Simulation summary

At the HSE06, of the electrons alone, at long wavelengths level, monoclinic O6Si2Ti in C2/c shows a birefringence of 0.073 and a refractive index of 1.787.